Calculated properties

TaTe4 (tantalum tetratelluride) (space group C2/c), substitutional Ti on the Ta site (Ti_Ta), 1 in 6 / PET-MAD-S 1.6 (machine-learned potential) / substitution energy -1.25 eV